First-principles data

Nb4Ru5Zn (P4/mmm, #123), (101) slab, t_film = 12.3 Å / r²SCAN / surface energy 2.6 J/m2
Pd5AgSn3 (P63/mcm, #193), (10-10) slab, t_film = 13.7 Å / r²SCAN / surface energy 1.0 J/m2
Cd4SSe3 (C2/m), (010) surface, 7.9 Å film / r²SCAN / surface energy 0.6 J/m2
ScGeTe (P4/nmm, #129), (100) slab, t_film = 17.2 Å / AM05 (remark: doubtful: it includes the strain energy of another functional's geometry) / surface energy 1.1 J/m2
TiTaMo2 (Cmcm, #63), (001) slab, t_film = 6.7 Å / HSE (remark: doubtful: it includes the strain energy of another functional's geometry) / surface energy 2.6 J/m2
YCoSn (Pnma), (100) surface, 14.4 Å film / MACE-MPA-0 (machine-learned potential) / surface energy 1.4 J/m2
ScZrRuGa (P4mm), (110) surface, 6.9 Å film / PET-OMAD-S (machine-learned potential) / surface energy 1.7 J/m2
RbHgBr3 (C2/m, #12), (001) slab, t_film = 5.1 Å / GGA-PBEsol / surface energy 0.1 J/m2
Au2InSn (R3m, #160), (11-20) slab, t_film = 4.0 Å / DFT-LDA (remark: doubtful: it includes the strain energy of another functional's geometry) / surface energy 0.9 J/m2
WAs (I41md, #109), (110) slab, t_film = 5.9 Å / GGA-PBEsol / surface energy 1.5 J/m2
Sr2SbBr (I41/amd, #141), (101) slab, t_film = 17.5 Å / PET-MAD-S 1.6 (machine-learned potential) / surface energy 0.4 J/m2
Pt2Al3 (P-3m1, #164), (11-20) slab, t_film = 8.4 Å / HSE (remark: doubtful: it includes the strain energy of another functional's geometry) / surface energy 1.6 J/m2
PtAg2 (P-3m1, #164), (10-11) slab, t_film = 6.9 Å / r²SCAN / surface energy 1.5 J/m2
NaIBr3 (P-1, #2), (100) slab, t_film = 11.1 Å / TM (remark: doubtful: it includes the strain energy of another functional's geometry) / surface energy 0.2 J/m2
YAgSe2 (P-3m1), (11-20) surface, 8.0 Å film / r²SCAN+SOC (remark: doubtful: it includes the strain energy of another functional's geometry) / surface energy 0.6 J/m2
Ag3Al5 (Cm, #8), (010) slab, t_film = 5.8 Å / DFT-LDA (remark: doubtful: it includes the strain energy of another functional's geometry) / surface energy 1.1 J/m2
TiMo3 (Cmmm, #65), (100) slab, t_film = 9.4 Å / GGA-PBEsol / surface energy 3.3 J/m2
IrCo (R-3m, #166), (10-11) slab, t_film = 4.5 Å / PET-OMat-S (machine-learned potential) / surface energy 2.4 J/m2
Zr5Zn (P4/mmm, #123), (110) slab, t_film = 4.5 Å / r²SCAN+rVV10+SOC (remark: doubtful: it includes the strain energy of another functional's geometry) / surface energy 1.7 J/m2
V5W4Ru (P4/mmm), (110) surface, 8.6 Å film / r²SCAN+D3(BJ)-ATM / surface energy 3.4 J/m2
Ta10Ge7 (P-31m, #162), (10-11) slab, t_film = 8.4 Å / r²SCAN+rVV10+SOC (remark: doubtful: it includes the strain energy of another functional's geometry) / surface energy 2.1 J/m2
MnPd10 (C2/m, #12), (001) slab, t_film = 5.9 Å / GAM (remark: doubtful: it includes the strain energy of another functional's geometry) / surface energy 1.4 J/m2
Ti2MoSb (P4/mmm), (110) surface, 12.0 Å film / DFT-LDA (remark: doubtful: it includes the strain energy of another functional's geometry) / surface energy 1.5 J/m2
BeCu2I4 (I-42m, #121), (101) slab, t_film = 5.3 Å / r²SCAN+D4 / surface energy 0.2 J/m2
WCu4Al3 (P4/mmm), (110) surface, 3.9 Å film / HSE (remark: doubtful: it includes the strain energy of another functional's geometry) / surface energy 1.3 J/m2
KNa2P (Pmmn, #59), (010) slab, t_film = 9.6 Å / GGA-PBEsol / surface energy 0.3 J/m2
TaReSi (P-62m, #189), (10-10) slab, t_film = 11.8 Å / r²SCAN / surface energy 2.6 J/m2
SrNi2Si2N (I4/mmm, #139), (100) slab, t_film = 3.8 Å / vdW-DF2 (remark: doubtful: it includes the strain energy of another functional's geometry) / surface energy 1.1 J/m2
Mg4In5Ga (P-1, #2), (001) slab, t_film = 13.5 Å / DFT-LDA (remark: doubtful: it includes the strain energy of another functional's geometry) / surface energy 0.7 J/m2
V4Mo (R-3m, #166), (0001) slab, t_film = 8.7 Å / r²SCAN+SOC / surface energy 3.2 J/m2
Nb (Fd-3m, #227), (111) slab, t_film = 15.4 Å / GGA-PBEsol / surface energy 2.6 J/m2; vs experimental value: Nb (Im-3m): mean surface energy 2.1 J/m² (high temperature, near melting point)
Sr5SnSe6 (C2/m, #12), (010) slab, t_film = 6.5 Å / HSE (remark: doubtful: it includes the strain energy of another functional's geometry) / surface energy 0.8 J/m2